| formula | symmetry | case | functional | remark | result | experiment |
|---|---|---|---|---|---|---|
| Ga2AlAsTe3 | Cm | - | hybrid DFT (HSE06) | - | calculated band gap 0.8 eV | - |
| Fe$_2$Co$_5$Ge(120) surface | Pbam | - | DFT (r2SCAN) | - | surface energy 2.2 J/m2 | - |
| SrY$_2$O | R$\bar{3}$m | - | r2SCANh | - | volume 26 Å³/atom | - |
| La$_9$Co$_2$Sn$_3$ | P$\bar{3}$m1 | - | DFT (r2SCAN) | - | net moment 0.0 μB/atom | - |
| SnNb$_2$Si(PO$_4$)$_6$ | R3 | - | r2SCANh | - | net moment 0.0 μB/atom | - |
| jeppeite (K2Ti6O13) | C2/m | - | DFT (r2SCAN) | - | shear modulus 60 GPa; Young's modulus 155 GPa | Young's modulus = 274.4 GPa (single crystal, whisker, along whisker axis) |
| (H3O)4HfOsF12 | P-1 | - | r2SCAN+rVV10 | the magnetic order is undecided | net moment 0.1 μB/atom | - |
| Al2MoO6 | P42/mnm | element: O, face: (0 0 1) | r2SCAN+U | - | energy of a vacancy of O in a face 3.85 eV | - |